{"formula": "Si6C5Ge", "sg": "C222", "case": "neutral interstitial C, 72-atom supercell, referenced to the pure elements", "xc": "r²SCAN", "defect formation energy [eV]": 4.17}
{"formula": "KTlAu2Te2", "sg": "P-3m1", "case": "neutral Tl vacancy, 24-atom cell", "xc": "optB88-vdW", "density of states within about 0.4 eV of the Fermi level [states/eV per atom]": 0.141}
{"formula": "Ga4N2PAs", "sg": "Cm", "case": "(010) surface plane, t_film = 7.1 Å", "xc": "GGA-PBEsol", "surface energy [J/m2]": 0.27}
{"formula": "InSb-IV", "sg": "Cmcm", "case": "Cu substituting for In (site 2 of 2), 1 in 12", "xc": "GGA-PBEsol", "lattice constant a [Å]": 5.963, "lattice constant b [Å]": 6.169, "lattice constant c [Å]": 17.29, "mean distance from the doped site to its 8 nearest neighbours [Å]": 3.060, "change in volume per atom [%]": -2.695}
{"formula": "CaScInO4", "sg": "Cmc21", "xc": "PBE0-1/3", "volume [Å³/atom]": 12.1}
{"formula": "ScHCl", "sg": "R-3m", "xc": "HSE06+D3(BJ)", "density of states within about 0.2 eV of the Fermi level [states/eV per atom]": 0.159}
{"formula": "intermetallic Pd8AuSn6", "sg": "R-3", "xc": "HSE", "remark": "doubtful: it includes the strain energy of another functional's geometry", "energy of formation [eV/atom]": -0.56}
{"formula": "Ti3GaCN", "sg": "P-3m1", "case": "neutral Ti vacancy (next to 3 N), 48-atom cell", "xc": "MS0", "density of states within about 0.4 eV of the Fermi level [states/eV per atom]": 0.343}
{"formula": "intermetallic RhPtNi2", "sg": "I-4m2", "case": "(100) surface plane, t_film = 3.6 Å", "xc": "GGA-PBEsol", "work function [eV]": 5.29}
{"formula": "NaTiS2 (sodium titanium disulfide)", "case": "thin film exposing the (11-20) face, roughly 10 Å in thickness, outermost Na sites occupied by Ag", "xc": "r²SCAN", "calculated band gap [eV]": 0.00}
{"formula": "intermetallic ScCuAlSn", "sg": "Pmmm", "xc": "r²SCAN", "lattice constant a [Å]": 4.099, "lattice constant b [Å]": 4.150, "lattice constant c [Å]": 4.175, "density [g/cm³]": 5.943, "mean distance to the nearest neighbour [Å]": 2.917, "mean distance from Sn to its 12 nearest neighbours [Å]": 2.929}
{"formula": "intermetallic YMn2Ga4", "sg": "I4/mmm", "case": "(101) surface plane, t_film = 4.0 Å", "xc": "PBEsol+DMFT", "largest lasting moment of a d shell in the paramagnet [μB]": 3.800, "largest instantaneous moment of a d shell [μB]": 3.903}
{"formula": "Rb2NbO3F", "case": "(100) film, about 10 Å thick, with Cs for the outermost Rb", "xc": "HSE", "electron affinity [eV]": 2.71}
{"formula": "Zn2SnSe4", "sg": "P-42m", "xc": "PET-MAD-S 1.6 (machine-learned potential)", "bulk modulus [GPa]": 42}
{"formula": "Co5Pd", "sg": "P-3m1", "case": "Pt substituting for Pd, 12.5% Pt", "xc": "GGA-PBEsol", "lattice constant a [Å]": 2.533, "lattice constant c [Å]": 24.29, "mean distance from the doped site to its 12 nearest neighbours [Å]": 2.633, "change in volume per atom [%]": 0.273}
{"formula": "BaSrBi4O12 (barium strontium bismuth oxide)", "sg": "C2/m", "xc": "r²SCAN", "energy of mixing from SrBi2O6 and BaBi2O6 in the P-31m structure [meV/atom]": 6.198}